DFT results

Co2LiIO6 in R3, No. 146, biaxially strained by +1.5% in the (10-10) plane, cell otherwise fixed | CHGNet 0.3.0 (machine-learned potential) (remark: doubtful: the cells may differ in a second way, such as a distortion that only some of them made, so their differences needn't come from the stated change) | energy relative to the unstrained cell -15.23 meV/atom | mean in-plane stress, positive in tension -1.370 GPa
V3WCN2 in Imm2, +2.4% biaxial strain in the (010) plane | DFT (r2SCAN) (remark: doubtful) | energy relative to the unstrained cell 24.53 meV/atom
MgHf2Ni9 in P4/mmm, +0.8% biaxial strain in the (001) plane | DFT (PBEsol) (remark: doubtful) | energy relative to the unstrained cell 1.182 meV/atom
Sc5InN6 (scandium indium nitride) in P4/mmm, No. 123, (001)-plane biaxial strain: -3% | DFT (PBEsol) | energy relative to the unstrained cell 32.19 meV/atom | mean in-plane stress, positive in tension -16.13 GPa
In4BAs3Sb2 in Cm, No. 8, (001)-plane biaxial strain: -1% | SG4 | energy relative to the unstrained cell 1.698 meV/atom | mean in-plane stress, positive in tension -0.985 GPa
Ca4HfPtO8 (calcium hafnium platinum oxide) in P2/m, No. 10, (010)-plane biaxial strain: -1.5% | PET-OMAD-S (machine-learned potential) | energy relative to the unstrained cell 4.744 meV/atom | mean in-plane stress, positive in tension -4.074 GPa
Sn3Ag3Y3SrBa2 in Imm2, No. 44, (100)-plane biaxial strain: +2% | SevenNet-l3i5 (machine-learned potential) | energy relative to the unstrained cell 2.062 meV/atom | mean in-plane stress, positive in tension 0.547 GPa
In2SnGeGa2Se6 in Amm2, No. 38, (001)-plane biaxial strain: +1.5% | CHGNet 0.3.0 (machine-learned potential) | energy relative to the unstrained cell 2.436 meV/atom | mean in-plane stress, positive in tension 0.902 GPa
intermetallic Ir5GaAl4 in P4/mmm, No. 123, sheared by +3% between the [110] and [001] axes | CHGNet 0.3.0 (machine-learned potential) | energy relative to the unstrained cell 2.733 meV/atom | shear stress 1.998 GPa
GaTlSSe in P63mc, No. 186, ε = +3.6% along [11-20], all other strain components zero | r²SCAN+D3(BJ) | energy relative to the unstrained cell 7.227 meV/atom | uniaxial stress, positive in tension 2.485 GPa
zinc blende mercury(II) telluride, (110)-plane biaxial strain: -3% | Stillinger-Weber (force field) | energy relative to the unstrained cell 12.14 meV/atom | mean in-plane stress, positive in tension -1.926 GPa
In2Ga2AsSb3 in R-3m, -0.75% uniaxial strain along [0001] | DFT (PBEsol) | energy relative to the unstrained cell 0.090 meV/atom | uniaxial stress, positive in tension -0.227 GPa
manganese aluminum in Pm-3m, No. 221, (001)-plane biaxial strain: +2.4% | DFT (r2SCAN) (remark: doubtful) | energy relative to the unstrained cell 4.866 meV/atom | mean in-plane stress, positive in tension 2.165 GPa
lead metastannate in I4/mcm, No. 140, (001)-plane biaxial strain: +0.75% | DFT (r2SCAN) | energy relative to the unstrained cell 1.082 meV/atom | mean in-plane stress, positive in tension 2.006 GPa
intermetallic Ru2NiAl3 in P4/mmm, No. 123, [001] axis strained uniaxially by +0.8% | MACE-MPA-0 (machine-learned potential) | energy relative to the unstrained cell 0.736 meV/atom | uniaxial stress, positive in tension 2.220 GPa
monoclinic hafnium(IV) oxide in P21/c, No. 14, sheared by +3% between the [010] and [001] axes | DFT (r2SCAN) | energy relative to the unstrained cell 3.349 meV/atom | shear stress 3.132 GPa